Calculated properties

At the DFT (PBEsol) level, orthorhombic trisodium borate (Na₃BO₃) in Imm2, no. 44 shows a ΔEf of -1.97 eV/atom.

According to DFT (PBE), hexagonal Y₂CI in P6₃/mmc, no. 194 has a ΔEf of -0.79 eV/atom.

At the vdW-DF-cx level, rhombohedral TaHg₂S₂ in R3̄m, no. 166 shows a ΔEf of -0.67 eV/atom.

According to r2SCAN meta-GGA, hexagonal BiPd₂Sb in P6̄m2, no. 187 has a ΔEf of -0.36 eV/atom.

According to vdW-DF3-opt2, orthorhombic ordered Ba₀.₁₂₅Ca₀.₈₇₅BrF in Cmm2, no. 35 has a ΔEf of -3.14 eV/atom.

According to r2SCAN+rVV10, monoclinic Pb₂NaBr₅ in C2/c, no. 15 has a ΔEf of -1.23 eV/atom.

According to r2SCAN+rVV10, cubic antimony arsenide (SbAs) in Fm3̄m, no. 225 has a ΔEf of 0.06 eV/atom.

At the r2SCAN meta-GGA level, trigonal Lu₂NH₂ in P3̄m1, no. 164 shows a ΔEf of -1.27 eV/atom.